First-principles data

Q: What does HSE06 give for Br<sub>3</sub>PSr<sub>3</sub> (I4<sub>1</sub>32)?
A: The theoretical bandgap is 2.71 eV.

Task: estimate the G₀W₀@r²SCAN result for antifluorite K2O (Fm-3m).
Answer: theoretical lowest direct G₀W₀ quasiparticle gap including SOC 4.24 eV and theoretical energy of the minimum direct gap above E<sub>g</sub> in G₀W₀ with SO coupling 0.49 eV